Computed values

Within HISS, Hg3Zn3S4Se2 (space group Pmm2) is found to have a calculated maximum gap around the Fermi energy of 1.367 eV and a calculated electronic gap between occupied and empty levels of 1.367 eV. Within EAM (force field), Al$_5$WTi$_6$ (space group Cmmm, no. 65) (remark: doubtful: it relaxed to a cell whose proportions differ from the given one's by over 8%) is found to have a volume per atom of 17.6 Å³/atom. Within rVV10, Sn3GeS4Se4 (space group Pm) (remark: doubtful: the gap is so narrow that the bands may be inverted) is found to have an effective mass of electrons of 0.33 m_0. The (001) facet of Rh$_2$W (space group I4$_1$/amd, no. 141) (film thickness 11.5 Å) was studied in SG4, where its E$_{vac}$ − E$_F$ equals 4.90 eV. The (100) surface of CdHg2Se2Te (space group Cmc21) (19.8 Å film) was studied in HISS, where its ionization potential equals 5.96 eV. AlPt$_4$La$_2$Ge$_3$ (space group P-4m2, no. 115) was studied in HSE06, where its near-Fermi-level density of states (DOS, window half-width ≈ 0.4 eV) equals 0.429 states/eV per atom. Within SevenNet-l3i5 (machine-learned potential), Pd$_5$Rh (space group P4/mmm, no. 123) is found to have a volume per atom of 15.2 Å³/atom. Within LDA+U+SOC, TlGdSe$_2$ (space group R-3m, no. 166) is found to have a magnetic moment per atom of 1.74 Bohr magnetons per atom.